Task: estimate the PBEsol result for the potassium silver antimonide K3Ag3Sb2 in #166.
Answer: directionally averaged hole effective mass (harmonic mean) 0.520 m_0, Hill shear modulus 11.11 GPa, Hill Young's modulus EH 28.58 GPa, single-crystal elastic constant C11 40.05 GPa and single-crystal elastic constant C12 12.94 GPa

Q: What does HSEsol give for the silver copper indium telluride AgCuIn2Te4 in #121?
A: The computed smallest direct gap is 0.578 eV.

Q: What does r2SCAN give for the lithium thallium hafnium fluoride LiTlHfF6 in #149?
A: The lowest Γ-point phonon frequency excluding acoustic modes (imaginary reported as negative) is 46.04 cm^-1.

Task: estimate the HSE06 result for the Nb-Ir-Co compound NbIrCo2 in #123 (+1.6% biaxial strain in the (110) plane) (remark: without LO-TO splitting).
Answer: highest Γ-point phonon frequency 262 cm^-1

Task: estimate the RS-DDH result for the cesium potassium zinc selenide CsK3Zn2Se4 in #8.
Answer: computed smallest direct gap 3.794 eV

Experiment gives In2S3 (β, I41/amd) a smallest direct gap of 2.03 eV (300 K, optical).
Q: What does r2SCAN+rVV10 give for In2S3 in R-3c?
A: The computed smallest direct gap is 1.316 eV.

Q: What does LDA (VWN) give for 1T-TiTe2?
A: The D(E) averaged from about 0.2 eV below to about 0.2 eV above EF is 0.537 states/eV per atom and the average band velocity magnitude at EF is 3.775 10⁵ m/s.

Q: What does PBEsol give for the silver cadmium zirconium sulfide Ag2CdZrS4 in #121 (-1.5% biaxial strain in the (100) plane, other dimensions held)?
A: The strain energy per atom is 4.395 meV/atom and the mean in-plane stress σ∥ (positive = tensile) is -2.024 GPa.

Task: estimate the BEEF-vdW result for the Ta-Cr-Fe compound Ta2CrFe in #123.
Answer: D(E) averaged from about 0.2 eV below to about 0.2 eV above EF 0.733 states/eV per atom, average band velocity magnitude at EF 2.640 10⁵ m/s, spin polarization P close to the Fermi level 18.04 % and maximum spin magnetic moment on a single atom 0.668 μ_B

Task: estimate the r2SCAN result for B6O in #166 (at 2 GPa).
Answer: dilatation ΔV/V -0.840 %

Q: What does PBEsol give for BaNi2Si2O7 in #139 (remark: not the ground state)?
A: The average volume per atom is 9.8 Å3/atom.

Q: What does r2SCAN give for Be2Zn4Se4STe in #1?
A: The static dielectric constant κ is 9.1.

Q: What does MS-PBEl give for the hafnium niobium zinc carbide HfNbZnC in #164?
A: The heat of formation is -0.46 eV/atom.

Q: What does LDA give for Nb3TaMo4 in P4/mmm?
A: The average volume per atom is 16.0 Å3/atom.

Q: What does PBEsol on HSE06 bands + SOC give for the niobium osmium phosphide NbOsP in #216?
A: The electron mobility averaged over all directions at 300 K is 616.3 cm²/(V s) and the p-type carrier mobility at 300 K (orientational average) is 180.9 cm²/(V s).

Q: What does PBEsol give for the Hf-Rh-Ni-Cu compound HfRhNiCu in #47?
A: The lowest Γ-point phonon frequency excluding acoustic modes (imaginary reported as negative) is 133.8 cm^-1.

Task: estimate the r2SCAN result for K2YO6I in #225 (+3% biaxial strain in the (001) plane, other dimensions held) (remark: without LO-TO splitting).
Answer: highest Γ-point phonon frequency 742 cm^-1

Task: estimate the PBEsol result for the barium tin arsenide BaSnAs in #11 (remark: doubtful: it relaxed to a cell whose proportions differ from the given one's by over 8%).
Answer: D(E) averaged from about 0.2 eV below to about 0.2 eV above EF 0.550 states/eV per atom

Task: estimate the PBEsol result for the Sr-Pt-Zn compound SrPtZn in #187.
Answer: in-plane ρλ product 14.52 10⁻¹⁶ Ω m², c-axis resistivity scaling figure of merit (ρ0λ) 25.38 10⁻¹⁶ Ω m², Poisson's ratio (Hill) 0.336, polycrystalline P-wave velocity 3.417 km s⁻¹, isotropic aggregate VS 1.697 km s⁻¹ and Debye temperature from elastic constants 199.7 K

Task: estimate the r2SCAN+rVV10 result for Pb5SnS2Te4 in Pm (-1.2% biaxial strain in the (100) plane).
Answer: computed smallest direct gap 0.528 eV

Q: What does HISS give for Mg4La2AlInO2 in #139?
A: The lowest Γ-point phonon frequency excluding acoustic modes (imaginary reported as negative) is -62.89 cm^-1.

Q: What does PET-OMat-S (machine-learned potential) give for MnFe2 in Cmcm (+1.2% biaxial strain in the (100) plane) (remark: without LO-TO splitting)?
A: The highest Γ-point phonon frequency is 267 cm^-1.

Q: What does r2SCAN give for the lithium iridium antimonide Li2IrSb in #216?
A: The resistivity ρ at 300 K is 18.2 micro-ohm cm.

Q: What does r2SCAN give for BaNiIn in P-6m2?
A: The heat of formation is -0.16 eV/atom.